Compound; Space group; Case; Theory; Remark; Result
Pb2NbIrO6; P4/mmm; P4/mmm-ordered, unlike-pair fraction 33%; r2SCAN; -; average volume per atom 13 Å^3/atom
Ti3Co2Ni; C2/c; -1.5% uniaxial strain along [001]; PBEsol; -; average volume per atom 13 Å^3/atom
Pd5Cd; C2/m; -; HSE06; -; computed bandgap 0.0 eV
ErTi2Ga4; I4/mmm; -; PBEsol; doubtful: the run may have ended in a false, metastable or unconverged electronic or spin state; "density of states N(E) averaged over approximately EF ± 0.2 eV 3.149 states/eV per atom; DOS spin polarization near EF -73.52 %; highest spin moment of any atom 2.481 Bohr magnetons"
NaMnSb2; P4/nmm; -; HSE06; -; "density of states N(E) averaged over approximately EF ± 0.2 eV 0.399 states/eV per atom; highest spin moment of any atom 4.394 Bohr magnetons"
Nb3AlN2; P6_3/mmc; -; MS0; -; density of states N(E) averaged over approximately EF ± 0.4 eV 0.561 states/eV per atom
Sr2Ag2CuO2Se2; I4/mmm; -; r2SCAN; -; average volume per atom 18 Å^3/atom
Fe2Co; Cmcm; -; LDA; -; formation energy from the elements 0.0 eV atom⁻¹